| crystal | case | method | remark | result |
|---|---|---|---|---|
| freestanding Hf0.5Zr0.5O2 membrane with (001) faces and 6 cation layers, derived from the polar oIII polymorph (Pca2_1) | polar axis c, Hf and Zr in alternate planes, 1×2 cell, with 2 × (OH⁻ added on the positive face and H⁺ added on the negative face), doped with 2 Dy for Hf and 1 O vacancy per 53 Å² cell, dopants in the middle layers | r²SCAN+rVV10 | not checked against measurements; includes the doped film's leaving its phase; includes a move of the O vacancy to the surface; sensitive to the arrangement of H; its sign can depend on which middle layer the dopants took | change in vacuum-level offset upon doping (positive-polarization face minus negative-polarization face) -2.89 eV |
| a free-standing (100) film of 6 cation layers cut from polar orthorhombic (Pca21) Hf0.5Zr0.5O2 | polar axis c, Hf and Zr in alternate planes, 1×2 cell, bare, doped with 2 Nd for Hf and 1 O vacancy per 51 Å² cell, dopants in the middle layers | r²SCAN+rVV10 | not checked against measurements; the doped film is only metastable; its sign can depend on which middle layer the dopants took | doping-induced shift in the vacuum-level offset (high-E_vac side minus low-E_vac side, as assigned before doping) -0.53 eV |
| freestanding ZrO2 membrane with (001) faces and 6 cation layers, derived from the polar oIII polymorph (Pca2_1) | polar axis c, 1×2 cell, with 2 × (OH⁻ added on the positive face and H⁺ added on the negative face), doped with 2 Sm for Zr and 1 O vacancy per 53 Å² cell, dopants in the middle layers | LDA on r²SCAN+rVV10 geometries | not checked against measurements; the doped film is only metastable; includes a rearrangement of a face; sensitive to the arrangement of H; its sign can depend on which middle layer the dopants took | change in vacuum-level offset upon doping (positive-polarization face minus negative-polarization face) -1.35 eV |
| freestanding HfO2 membrane with (111) faces and 6 cation layers, derived from the polar oIII polymorph (Pca2_1) | polar axis c, 1×2 cell, with 2 × (OH⁻ added on the positive face and H⁺ added on the negative face), doped with 2 La for Hf and 1 O vacancy per 90 Å² cell, dopants in the outermost cation layer at the polarization's positive face | PBEsol on r²SCAN+rVV10 geometries | not checked against measurements; sensitive to the arrangement of H | change in vacuum-level offset upon doping (positive-polarization face minus negative-polarization face) -0.25 eV |
| substrate-free film of 7 cation layers cut parallel to (0001) from a wurtzite-type ZnO crystal (P63mc) | 2×2 cell, with 2 × (OH⁻ added on the positive face and H⁺ added on the negative face), doped with 1 Mg for Zn per 36 Å² cell, dopants in the outermost cation layer at the polarization's positive face | LDA on r²SCAN+rVV10 geometries | not checked against measurements; sensitive to the arrangement of H | change in vacuum-level offset upon doping (positive-polarization face minus negative-polarization face) -0.13 eV |